First-principles data

InCd₆CuO₈ in P4̄2m, Ga incorporated on the Cd sublattice (site 3 of 3), 1/12 substitution / r2SCAN+D4 / average DOS within approximately ±0.4 eV of the Fermi level 0.191 states/eV per atom / net μ_spin per cell 0.122 μB / maximum local spin moment 0.071 μB
Co3Pd4Ni in P-6m2, Ag substituting for Pd (site 2 of 2), 25% Ag / OFR2 / average DOS within approximately ±0.4 eV of the Fermi level 1.022 states/eV per atom / spin polarisation in the vicinity of the Fermi level -66.07 % / net μ_spin per cell 7.207 μB / maximum local spin moment 1.961 μB
Mn3Si in Fm-3m, Cu substituting for Si, 1 in 8 / GGA-PBEsol (remark: doubtful) / average DOS within approximately ±0.4 eV of the Fermi level 1.002 states/eV per atom / spin polarisation in the vicinity of the Fermi level 65.59 % / net μ_spin per cell 5.767 μB / maximum local spin moment 2.275 μB
BaMg9Al3 in C2/m / r2SCAN+SOC / average DOS within approximately ±0.4 eV of the Fermi level 0.389 states/eV per atom
Fe₃O₄ in I4₁/amd, Sn incorporated on the Fe sublattice (4-fold site), 1/12 substitution / GGA-PBEsol (remark: doubtful: the cells may be in different spin or electronic states, so their differences needn't come from the stated change) / average DOS within approximately ±0.4 eV of the Fermi level 0.834 states/eV per atom / spin polarisation in the vicinity of the Fermi level -36.78 % / net μ_spin per cell 48.86 μB / maximum local spin moment 3.719 μB
Sn₂Fe in Fmmm, As incorporated on the Fe sublattice, 1/12 substitution / LDA / average DOS within approximately ±0.4 eV of the Fermi level 0.749 states/eV per atom / spin polarisation in the vicinity of the Fermi level 1.26 % / net μ_spin per cell 1.497 μB / maximum local spin moment 1.811 μB
Ga₆RhLa in P4/mmm, neutral interstitial Ar, 32-atom supercell / HSE06 / average DOS within approximately ±0.4 eV of the Fermi level 0.240 states/eV per atom
Ga₄Ag₈Sr in C2/m, neutral Ag vacancy (10-fold site), 26-atom supercell / r2SCAN+SOC / average DOS within approximately ±0.4 eV of the Fermi level 0.308 states/eV per atom